Q: What does HSE06 with spin–orbit coupling give for conduction electrons in Zn4P6ON12 (I-43m, #217)?
A: The highest power factor normalised by the relaxation time at 300 K is 9.7 ×10¹⁰ W/(m K² s), the highest power factor normalised by the relaxation time at 600 K is 16 ×10¹⁰ W/(m K² s) and the highest power factor normalised by the relaxation time at 900 K is 17 ×10¹⁰ W/(m K² s).

Task: estimate the r2SCAN meta-GGA result for MoPt2-type VNi2 (300 K).
Answer: phonon frequency at which cumulative κ_lat reaches 50% of the total 156 1/cm and phonon frequency at which cumulative κ_lat reaches 90% of the total 237 1/cm

Task: estimate the r2SCAN meta-GGA result for Ba5(AsO4)3Cl (P63/m) (remark: without LO-TO splitting).
Answer: highest optical phonon frequency at Γ 851 1/cm

Task: estimate the r2SCAN meta-GGA result for Hf2AlN MAX phase (P6_3/mmc, #194).
Answer: mean on-site force constant Φii of Hf 250 N/m, mean on-site force constant Φii of Al 99 N/m and mean on-site force constant Φii of N 218 N/m

Task: estimate the r2SCAN+rVV10 result for C12H8CdN10S2 (Aea2, #41).
Answer: mean on-site force constant Φii of Cd 118 N/m, mean on-site force constant Φii of C 820 N/m, mean on-site force constant Φii of N 650 N/m, mean on-site force constant Φii of H 232 N/m and mean on-site force constant Φii of S 225 N/m

Task: estimate the r2SCAN with spin–orbit coupling result for electrons in ZnTe (P63mc).
Answer: S (900 K, doping 1e+18 cm⁻³) -433 μV/K, S (900 K, doping 1e+19 cm⁻³) -261 μV/K and S (900 K, doping 1e+20 cm⁻³) -182 μV/K

As measured, CdS (P63mc) has a size of the birefringence of 0.014 (single crystal, at 550 nm). As measured, CdS (greenockite, P63mc) has a refractive index of 2.506 (at 589 nm, anisotropic crystal). As measured, CdS (wurtzite, P63mc) has an electronic permittivity of 5.4.
Task: estimate the HSE06 hybrid DFT result for CdS (R3m, #160).
Answer: electronic contribution to the dielectric constant 5.11, optical refractive index 2.26, birefringence Δn 0.010, reflectance in the transparent region below the gap 0.150 and electronic dipole polarizability 6.91 Å³ per formula unit

Q: What does HSE06 with spin–orbit coupling give for p-type conduction in Ba(C2H2O4)(C2O4)·2H2O (C2/c, #15) (remark: The holes are so heavy that they may hop rather than move in bands, which the calculation assumes)?
A: The highest power factor normalised by the relaxation time at 300 K is 6.9 ×10¹⁰ W/(m K² s), the highest power factor normalised by the relaxation time at 600 K is 4.9 ×10¹⁰ W/(m K² s) and the highest power factor normalised by the relaxation time at 900 K is 3.8 ×10¹⁰ W/(m K² s).

Q: What does r2SCAN with spin–orbit coupling give for p-type conduction in ZnO2 (Pa-3, #205)?
A: The S (600 K, doping 1e+18 cm⁻³) is 724 μV/K, the S (600 K, doping 1e+19 cm⁻³) is 526 μV/K, the S (600 K, doping 1e+20 cm⁻³) is 330 μV/K and the S (600 K, doping 1e+21 cm⁻³) is 154 μV/K.

Q: What does r2SCAN+U give for AgNiAlF6 (P-31c, #163) (300 K)?
A: The phonon frequency at which cumulative κ_lat reaches 50% of the total is 59 1/cm and the phonon frequency at which cumulative κ_lat reaches 90% of the total is 249 1/cm.

Task: estimate the r2SCAN meta-GGA result for Be2SnGeP4 (I-4, #82).
Answer: ordinary refractive index 3.138 and n (E ∥ c) 3.088

Q: What does r2SCAN+U give for Fe2(PO4)3 (R-3c, #167)?
A: The phonon contribution to the Helmholtz free energy (T = 50 K) is 80 meV per atom, the phonon contribution to the Helmholtz free energy (T = 100 K) is 78 meV per atom, the phonon contribution to the Helmholtz free energy (T = 200 K) is 68 meV per atom, the phonon contribution to the Helmholtz free energy (T = 298 K) is 51 meV per atom, the phonon contribution to the Helmholtz free energy (T = 600 K) is -34 meV per atom and the phonon contribution to the Helmholtz free energy (T = 1000 K) is -200 meV per atom.

Task: estimate the HSE06 with spin–orbit coupling result for p-type conduction in beta-RuP4.
Answer: S (900 K, doping 1e+18 cm⁻³) 738 μV/K, S (900 K, doping 1e+19 cm⁻³) 540 μV/K, S (900 K, doping 1e+20 cm⁻³) 343 μV/K and S (900 K, doping 1e+21 cm⁻³) 153 μV/K

Q: What does r2SCAN meta-GGA give for Ba2Y2O5 (P4/mmm) (remark: has imaginary modes)?
A: The electronic contribution to the dielectric constant is 3.93, the optical refractive index is 1.98, the birefringence Δn is 0.027, the reflectance in the transparent region below the gap is 0.108, the electronic dipole polarizability is 19.1 Å³ per formula unit and the maximum polar-mode LO frequency ωLO is 745 1/cm.

Q: What does HSE06 with spin–orbit coupling give for Cu2CdO4 (I4_1/a, #88)?
A: The undoped electrical conductivity over relaxation time at 900 K is 0.00018 ×10¹⁸ per Ω m s.

Task: estimate the r2SCAN meta-GGA result for La2ZnTi2O8 (P-4m2, #115) (remark: without LO-TO splitting).
Answer: highest optical phonon frequency at Γ 846 1/cm

Task: estimate the r2SCAN+rVV10 result for Cu2HgSnTe2S2 (C2, #5) (300 K).
Answer: third-order force as a percentage of the second-order force for classical thermal displacements 24, percentage share of four-phonon interactions in the scattering of heat-conducting phonons 26 and coherences' conductivity κC as a percentage of total lattice thermal conductivity 4

Q: What does r2SCAN meta-GGA give for the In 3d core level of Cu2ZrIn (Fm-3m) (reference: indium, in space group 139)?
A: The binding energy below the Fermi energy is 443.95 eV, the chemical shift of the core level is 0.05 eV, the initial-state core-level shift is -0.05 eV and the final-state contribution to the core-level shift is 0.10 eV.

Q: What does r2SCAN meta-GGA give for LiH2C5O4 (P-1, #2)?
A: The rms atomic displacement of lithium per Cartesian direction at 298 K is 0.142 angstrom, the rms atomic displacement of hydrogen per Cartesian direction at 298 K is 0.181 angstrom, the rms atomic displacement of carbon per Cartesian direction at 298 K is 0.126 angstrom and the rms atomic displacement of oxygen per Cartesian direction at 298 K is 0.156 angstrom.

Q: What does r2SCAN with spin–orbit coupling give for p-type conduction in anticotunnite Na2S?
A: The S (600 K, doping 1e+18 cm⁻³) is 778 μV/K, the S (600 K, doping 1e+19 cm⁻³) is 580 μV/K, the S (600 K, doping 1e+20 cm⁻³) is 385 μV/K and the S (600 K, doping 1e+21 cm⁻³) is 208 μV/K.

Task: estimate the r2SCAN+U result for SrCoSbO5 (C2/c).
Answer: linear strain along a (%) per 1% increase in volume 0.63, percent change in lattice parameter b per 1% change in volume 0.16 and percentage change in lattice constant c for a volume change of 1% 0.42

Task: estimate the HSE06 hybrid DFT result for AgBi2CuO2S2 (P-4m2, #115).
Answer: electronic contribution to the dielectric constant 9.06, optical refractive index 3.01, birefringence Δn 0.153, reflectance in the transparent region below the gap 0.251 and electronic dipole polarizability 23.7 Å³ per formula unit

Task: estimate the r2SCAN meta-GGA result for Ca3Al2N4 (Pnna, #52) (300 K).
Answer: κL along a in a single 100 nm grain 3.2 W/(m K), lattice thermal conductivity along the b axis within a single 100 nm grain 4.6 W/(m K) and phonon thermal conductivity in the c direction inside one 100 nm grain 2.7 W/(m K)

Task: estimate the r2SCAN meta-GGA result for SrRuO3 (C2/m, #12).
Answer: rms atomic displacement of strontium per Cartesian direction at 298 K 0.079 angstrom, rms atomic displacement of ruthenium per Cartesian direction at 298 K 0.053 angstrom and rms atomic displacement of oxygen per Cartesian direction at 298 K 0.073 angstrom